Computed values

zinc oxide ZnO, Mn substitutional on Zn (MnZn), charge +2, spin 3/2, about Cs symmetry, nucleus: Zn with 4 O at 1.93 to 2.04 Å, 3.33 Å from the atom with the most spin, mean of 2 alike by PBEsol on HSE06 geometries (remark: the isotropic part lacks core polarization) → isotropic ⁶⁷Zn hyperfine coupling a 4.39 MHz, axial ⁶⁷Zn hyperfine coupling b (A∥ = a + 2b) 0.45 MHz
indium gallium zinc oxide InGaZnO₄ (P2/m), Al substitutional on Zn paired with a Zn vacancy (AlZn–VZn), Ga and Zn ordered in rows, charge 0, spin 1/2, about C1 symmetry, nucleus: Zn with 4 O at 1.97 to 2.00 Å, 2.0 Å from the atom with the most spin by PBEsol on HSE06 geometries (remark: this charge is never the stable one; the isotropic part lacks core polarization) → isotropic ⁶⁷Zn hyperfine coupling a -13.9 MHz, axial ⁶⁷Zn hyperfine coupling b (A∥ = a + 2b) -1.50 MHz